First-principles data

## trigonal Hg$_{3}$Mg$_{3}$Se$_{5}$Te (P3m1), on the lattice of Cd3Hg3Se5Te
r²SCAN results
lowest optical phonon at the zone centre (negative if imaginary): 17.07 cm⁻¹

## orthorhombic Pt$_{4}$PdLa (Cmmm), on the lattice of LaPdNi4
MACE-MPA-0 (machine-learned potential) results
lowest optical phonon at the zone centre (negative if imaginary): -77.41 cm⁻¹

## Sr2PdPtBi2 (Pc)
HSE results
lowest optical phonon at the zone centre (negative if imaginary): 31.12 cm⁻¹

## ScHBrI (R3m)
HSE06+D3(BJ) results
lowest optical phonon at the zone centre (negative if imaginary): 95.41 cm⁻¹